First-principles data

Within r²SCAN+rVV10, an unsupported (001) slab of rutile TiO2 (space group P42/mnm) containing 10 cation layers (2×2 cell, with 8 HF taken up on each face per 84 Å² cell) (remark: not checked against measurements; sensitive to the arrangement of H) is found to have an average bond length of OH bonded to 2 cations on the surface with the higher vacuum level of 1.99 Å, an average Bader charge of OH bridging 2 cations on the termination with the higher vacuum level of -0.58 e, an average bond length of H2O bonded to 1 cation on the surface with the higher vacuum level of 2.11 Å and a mean QTAIM charge of H2O bonded to 1 cation at the surface with the higher vacuum energy level of 0.08 e.
Within r²SCAN+rVV10, a free-standing (100) slab of antipolar orthorhombic (Pbca) Hf0.5Zr0.5O2 with 6 cation layers (indexed on a 10.0 × 5.2 × 5.1 Å cell, Hf and Zr in alternate planes, with 1 HF taken up on each face per 27 Å² cell) (remark: not checked against measurements) is found to have a mean d(M–OH) for surface OH bonded to 2 cations of 2.11 Å and a mean net Bader charge of OH bridging 2 cations at the surface of -0.65 e.